Computed values

r2SCAN meta-GGA run on trigonal Cl6InPbSc (P312), in the unit cell of ScInPbBr6 (remark: without LO-TO splitting) finished: highest Γ-point phonon frequency = 250 cm-1
DFT (PBEsol) run on Ba2RhPd (R3m), +0.75% uniaxial strain along [1-100] finished: cell volume per atom = 35.8 Å³ per atom
r2SCAN meta-GGA run on tetragonal In6Ir (P4/mmm), -3% (001) biaxial strain (remark: doubtful) finished: elastic strain energy = 10.49 meV/atom
DFT (PBEsol) run on monoclinic Al5Ta (Cm) finished: electron-phonon interaction constant lambda = 0.388, electron mean free path (EMFP) at room temperature = 9.746 nm
mTASK run on tetragonal silver aluminum selenide (AgAlSe2) (P-4m2) finished: computed energy gap = 2.63 eV [experiment: AgAlSe2 (chalcopyrite, I-42d): band gap 2.55 eV]
r2SCAN meta-GGA run on MgCrCl6 (R-3) finished: net magnetic moment μ = 0.25 μ_B/atom
r2SCAN meta-GGA run on tetragonal Mg3Rh4Ti (P4/mmm) finished: heat of formation = -0.69 eV atom⁻¹
DFT (PBEsol) run on orthorhombic ordered Ga0.5Al0.5Se (Pnma) finished: harmonic mean of the directional hole effective masses = 0.660 m_0, VRH shear modulus G = 21.75 GPa, aggregate Young's modulus Y (VRH) = 54.35 GPa, polycrystalline Poisson's ratio ν (Hill average) = 0.250, polycrystalline longitudinal sound velocity = 3.788 km/s